Computed values

We ran DFT (r2SCAN) on rhombohedral B22P4S3 in R-3m and found that its E_form is -0.32 eV/atom.